Calculated properties

crystal; symmetry; method; result
monoclinic Sc5Pt; C2/m; r2SCAN meta-GGA; "Sc 3d PDOS per atom integrated over occupied states 1.9; scandium 3d band centre (filled states only, Fermi level at zero) -1.20 eV; Pt 5d PDOS per atom integrated over occupied states 9.0; platinum 5d band centre (filled states only, Fermi level at zero) -4.03 eV"
rhombohedral Ba2La2ZnW2O12; R-3; r2SCAN meta-GGA; VB1–VB2 splitting 0.00 eV
tetragonal CsRb2CdCl5; I4/mcm; r2SCAN+rVV10; "Cl 3p PDOS per atom integrated over occupied states 5.7; DOS-weighted average of E − E_VBM over occupied Cl 3p states -1.46 eV"
Li2NiAl8; P4/mmm; r2SCAN meta-GGA; "mean net atomic charge of Li from Bader analysis 0.85 e; mean net atomic charge of Ni from Bader analysis -3.86 e; mean net atomic charge of Al from Bader analysis 0.27 e"
monoclinic CuMgGe2O6; C2/c; r2SCAN+U; Curie–Weiss temperature -3.1 K
hexagonal Zr4InBiN2; P-6m2; r2SCAN meta-GGA; "mean net atomic charge of Zr from Bader analysis 1.50 e; mean net atomic charge of In from Bader analysis -1.00 e; mean net atomic charge of Bi from Bader analysis -0.99 e; mean net atomic charge of N from Bader analysis -2.00 e"
orthorhombic ZrTi2NiIr2Al3; Amm2; r2SCAN meta-GGA; "Zr 4d PDOS per atom integrated over occupied states 3.1; zirconium 4d band centre (filled states only, Fermi level at zero) -2.83 eV; Ti 3d PDOS per atom integrated over occupied states 2.8; titanium 3d band centre (filled states only, Fermi level at zero) -2.26 eV; Ni 3d PDOS per atom integrated over occupied states 8.9; nickel 3d band centre (filled states only, Fermi level at zero) -2.35 eV"
rhombohedral ordered KHg0.5Cd0.5Br3; R3; r2SCAN+rVV10; "closest Cd–Br contact distance 2.73 Å; closest Hg–Br contact distance 2.77 Å; closest K–Br contact distance 3.23 Å"
monoclinic TiNiPt3; C2/m; r2SCAN meta-GGA; calculated fundamental gap including spin–orbit effects 0.00 eV
RbZnCl3; Cmc21; r2SCAN+rVV10; calculated E_g (direct) 4.98 eV
orthorhombic CoVTe4; Pmn2_1; r2SCAN+rVV10; "Te 5p PDOS per atom integrated over occupied states 4.2; tellurium 5p band centre (filled states only, Fermi level at zero) -3.08 eV"
rhombohedral SnP2Se6; R3; HSE06 hybrid DFT; calculated band gap 1.35 eV
tetragonal Ag6TaVSe8; P-4m2; r2SCAN+rVV10; "m_e* (DOS) 5.4 m₀; effective density of states for electrons at T = 300 K 3.2e+20 per cm³; energy separation between the two lowest conduction bands 0.00 eV; effective mass (holes) 0.73 m₀; DOS effective mass m*_DOS (holes) 1.8 m₀; hole effective density of states (Nv) at 300 K 6.1e+19 per cm³"
tetragonal LaMgGe2; I4_1/amd; r2SCAN meta-GGA; "imaginary dielectric function ε_2 (interband only) at 0.5 eV 51; imaginary dielectric function ε_2 (interband only) at 0.75 eV 31; imaginary dielectric function ε_2 (interband only) at 1 eV 29; imaginary dielectric function ε_2 (interband only) at 1.25 eV 26; imaginary dielectric function ε_2 (interband only) at 1.5 eV 22; imaginary dielectric function ε_2 (interband only) at 2 eV 21"
trigonal SrZrTeO6; P-31c; r2SCAN meta-GGA; "slope of E_g versus pressure 39.7 meV/GPa; calculated dE_g/d ln V -3.28 eV; calculated slope of the minimum direct gap vs. ln(V/V_0) -3.27 eV; B 82.7 GPa"
monoclinic Ba7Sr5; C2/m; r2SCAN meta-GGA; "elastic stiffness constant C11 12.9 GPa; elastic stiffness constant C12 7.7 GPa; elastic stiffness constant C13 7.8 GPa; elastic stiffness constant C22 20.3 GPa; elastic stiffness constant C23 0.1 GPa; elastic stiffness constant C33 20.0 GPa"
monoclinic Y4O; C2/c; r2SCAN+rVV10; volumetric mass density 4.28 g cm⁻³
trigonal ordered Ba0.5Ca0.5AgP; P-3m1; r2SCAN meta-GGA; formation energy per atom -0.87 eV per atom
cubic CuGa2; Fm-3m; r2SCAN meta-GGA; "imaginary dielectric function ε_2 (interband only) at 3 eV 10; imaginary dielectric function ε_2 (interband only) at 5 eV 4.3"
orthorhombic CsRb2AlSb2; Ibam; HSE06 hybrid DFT; calculated band gap 1.14 eV
orthorhombic CePtAl; Pnma; r2SCAN meta-GGA; "imaginary dielectric function ε_2 (interband only) at 3 eV 11; imaginary dielectric function ε_2 (interband only) at 5 eV 8.9"
cubic Rb3BiSe3; P2_13; r2SCAN+rVV10; formation energy per atom -1.12 eV per atom
monoclinic Na3Cr2PaTe6; C2/m; r2SCAN+rVV10; "average Bader volume of Na 10.0 Å3; average Bader volume of Cr 13.6 Å3; average Bader volume of Pa 22.3 Å3; average Bader volume of Te 43.0 Å3"
monoclinic chromium(II) iodide; C2/m; r2SCAN+U+rVV10; bulk elastic modulus 17 GPa
AsSO5; P-1; r2SCAN meta-GGA; conduction-band effective mass 0.71 m₀
C14H8S4; Cc; r2SCAN+rVV10; "closest C–H contact distance 1.08 Å; d_NN(C–C) 1.35 Å; closest C–S contact distance 1.75 Å"
inverse spinel nickel manganite; Imma; HSE06 hybrid DFT; calculated band gap 1.35 eV
Ba2NbO3N; Cmcm; r2SCAN with spin–orbit coupling; "valence-band spin-splitting energy 0.00 meV; α (VB spin splitting) 0.00 eV Å; conduction band spin-splitting energy 0.00 meV; conduction-band spin-splitting constant α 0.00 eV Å"
rhombohedral InNbF6; R-3m; r2SCAN meta-GGA; "m_e* (DOS) 12 m₀; effective density of states for electrons at T = 300 K 1.1e+21 per cm³; energy separation between the two lowest conduction bands 0.00 eV; effective mass (holes) 2.2 m₀; DOS effective mass m*_DOS (holes) 5.5 m₀; hole effective density of states (Nv) at 300 K 3.3e+20 per cm³"
Aurivillius-phase lead bismuth niobate; Cmc2_1; r2SCAN meta-GGA; "Nb-site V_zz 5.47 ×10²¹ V/m²; EFG asymmetry parameter η at the Nb site 0.69; magnitude of the Nb quadrupole coupling constant 42.3 MHz; position of the highest-frequency peak in the niobium NQR spectrum 6.78 MHz"
messelite (Ca2Fe(PO4)2·2H2O); -; r2SCAN+U; calculated band gap 3.57 eV
cubic ScHfNi2; Fm-3m; r2SCAN meta-GGA; "real part of the dielectric function at 633 nm 2.8; Im(ε) at 633 nm 8.7"